{"formula": "NiCu₅", "sg": "Amm2, #38", "xc": "DFT (PBEsol)", "DOS within ~0.2 eV of E_F [states/eV per atom]": 0.459}
{"formula": "MnFe₄Co₂Ni", "sg": "I4/mmm, #139", "case": "neutral manganese vacancy defect (v_Mn), 32 atoms/cell", "xc": "r2SCAN meta-GGA", "DOS within ~0.4 eV of E_F [states/eV per atom]": 0.679, "spin polarization around the Fermi energy [%]": -57.11, "total spin magnetic moment of the cell [μ_B]": 74.59, "largest single-site spin moment (m_max) [μ_B]": 3.212}